Computed values

CeRh (Cmcm, orthorhombic); r2SCAN meta-GGA; resistivity at 300 K 25.1 μΩ cm